Computed values

compound	case	method	remark	log10 of the lowest-barrier reaction rate (per second) from two H on metals to H2 at 100 °C in charge state 0	log10 of the lowest-barrier reaction rate (per second) from two H on metals to H2 at 250 °C in charge state 0	log10 of the lowest-barrier reaction rate (per second) from two H on metals to H2 at 400 °C in charge state 0
V_O-2H complex in a-InGaZnO4	mean over sites	HSE06 (relaxed in HSE06) + transition-state theory with r2SCAN prefactors	a learned potential made the glass; not checked against measurements; a larger cell would probably lower r2SCAN's barrier at some sites	-3.8	1.1	3.8